DFT results

At the r2SCAN level, CaAu2Zn10 [Fmmm] shows a gold electric field gradient (V_zz) of -13.9 ×10²¹ V/m² and an asymmetry parameter of the electric field gradient at Au of 0.13.
At the r²SCAN+SOC level, tetragonal Ir2Rh9Ni [P4/mmm] shows a magnetocrystalline anisotropy energy per unit volume of -0.17 MJ/m³ and a magnetic anisotropy ΔE of -0.17 meV per magnetic atom.
At the r²SCAN+rVV10 level, monoclinic Y5Te2 [C2/c] shows a resistivity–mean free path product along the worst axis of 65.6 ×10⁻¹⁶ Ω m².
According to r²SCAN with HSE06 band edges, antisite tungsten on the lutetium sublattice (W_Lu) in rhombohedral WLu6O12 [R-3] (remark: further charges may be stable) has a photoluminescence linewidth at 300 K for recombination of a valence-band hole with the defect in charge state +2 of 0.64 eV.
According to HSE06+SOC, electrons in YInSe2 [R-3m] has an absolute Seebeck coefficient S(T = 300 K) at doping level N = 1e+18 cm⁻³ of -633 μV K⁻¹, an absolute Seebeck coefficient S(T = 300 K) at doping level N = 1e+19 cm⁻³ of -436 μV K⁻¹, an absolute Seebeck coefficient S(T = 300 K) at doping level N = 1e+20 cm⁻³ of -246 μV K⁻¹ and an absolute Seebeck coefficient S(T = 300 K) at doping level N = 1e+21 cm⁻³ of -94 μV K⁻¹.
At the r2SCAN level, monoclinic NbHoO4 [C2/c] shows a polaron mass for holes of 6.7 m0.
According to r²SCAN+SOC, trigonal Cr2Te3 [P-31c] has a m_orb(Te) for M ∥ c of 0.028 μ_B and a m_orb(Te) for M ∥ [1 −1 0] of 0.028 μ_B.
According to r2SCAN, tetragonal AlAuTa [I4mm] has a gold electric field gradient (V_zz) of -6.72 ×10²¹ V/m² and an asymmetry parameter of the electric field gradient at Au of 0.00.
At the r²SCAN+rVV10 level, cubic Bi4Pt3Ce3 [I-43d] shows a platinum electric field gradient (V_zz) of -4.42 ×10²¹ V/m² and an asymmetry parameter of the electric field gradient at Pt of 0.33.
At the r²SCAN+rVV10 with HSE06 band edges level, P213 RhSi(110) on Pa-3 PtAs2(110) (remark: this method failed a lab check: a barrier's change between two metals on one substrate) shows a φ_Bp of 0.40 eV.
At the r²SCAN+rVV10 level, monoclinic PtS2O8 [C2/m] shows an rms vibrational amplitude of platinum along a single axis at T = 0 K of 0.032 Å, an rms vibrational amplitude of sulfur along a single axis at T = 0 K of 0.044 Å and an rms vibrational amplitude of oxygen along a single axis at T = 0 K of 0.061 Å.
At the r²SCAN+U+rVV10 level, triclinic C10H16Eu2Mo4N2O22 [P1] shows a heat of formation of -1.20 eV/atom.
According to r²SCAN+SOC, monoclinic Rh2Ni2Co3 [C2/m] has an orbital moment μ_L of Ni for spins parallel to [1 0 0.06] of 0.054 μ_B, an orbital moment μ_L of Rh for spins parallel to [1 0 0.06] of 0.059 μ_B and a Rh orbital moment for magnetization along the b axis of 0.064 μ_B.
At the HSE06+SOC level, trigonal Ga2Ca2Se2S3 [P-3m1] shows a relaxation-time-normalized electrical conductivity of the undoped crystal at 900 K of 6e-05 ×10¹⁸ per Ω m s.
According to r²SCAN+SOC, monoclinic Cu2Pd6Fe3 [C2/m] has an orbital moment μ_L of Cu for spins parallel to [0.19 0 1] of 0.004 μ_B.
According to r²SCAN+rVV10, rhombohedral IrCaSrSi [R3m] has an iridium electric field gradient (V_zz) of 18.4 ×10²¹ V/m², an asymmetry parameter of the electric field gradient at Ir of 0.00, a magnitude of the Ir quadrupole coupling constant of 363 MHz and a highest pure quadrupole resonance frequency of iridium of 181 MHz.